formula; system; method; remark; (−2/0) CTL below the CBM [eV]; (−2/0) CTL above the VBM [eV]
O interstitial in low-density amorphous InGaZnO4 (4.75 g/cm³); where the defect of charge 0 is a peroxide species, first O coordinated to Zn at 1.92 Å and In at 2.20 Å, second to In at 2.14 and 2.31 Å; HISS; "a learned potential made the glass; not checked against measurements, and a related check on crystals missed; one site in one model; includes a lasting rearrangement of the glass"; 1.03; 2.61